{"formula": "Si DB (Si_3 back-bonded) near SiO₂/Si₀.₇₅Ge₀.₂₅(001), with Si₀.₇₅Ge₀.₂₅ strained to Si", "case": "0.8 Å into the Si0.75Ge0.25 from interface 2, total charge +1, reaction: Si-F → bare Si + F in a nearby bond", "xc": "HISS + transition-state theory with a kT/h prefactor", "remark": "one path at one site in one model; the products have a lower arrangement; not checked against measurements", "log10 k_reverse (s⁻¹) at 125 °C": -2.8, "log10 k_reverse (s⁻¹) at 400 °C": 3.9}